Computed values

compound & system & method & remark & harmonic wavenumber [cm-1] & harmonic wavenumber with D in place of H [cm-1] \\
\hline
NH$_{2}$-functionalized (101) face of α-cristobalite SiO$_{2}$ (4.9 groups/nm²) & band of the N-H stretch of weakly hydrogen-bonded NH2 bonded to Hf and Si (one mode per cell) at the reacting site after the step N-H* + HfCl4 → N-HfCl3* + HCl, 1.6 nm² cell & r2SCAN+rVV10 & such values missed their lab check in r2SCAN+rVV10; one of several forms of this termination; the product may have lower forms & 3381 & 2456 \\